First-principles data

We ran DD-r2SCAN on Ni on Ga's site in zinc-blende GaP in F-43m (net spin 3 μB at charge 0 and 2 μB at charge -1) (remark: such values missed their lab check) and found that its luminescence band width at 0 K for capture of an electron by the defect with charge 0 is 0.15 eV and its emission bandwidth at 0 K for hole capture by a center of charge -1 is 0.14 eV.
When an F atom (bonded to Si of the surface) of adsorbed atomic F on Si(100)-(2×1) with the dangling bond of every dimer atom saturated by one H (coverage 0.85 per nm²) is calculated with HSE06 ΔSCF on r2SCAN+rVV10 geometries (remark: not checked against measurements; a bond of the surface opens), the chemical shift ΔE$_b$ of the fluorine 1s binding energy relative to fluorine bonded to hydrogen in HF vapour is -4.20 eV.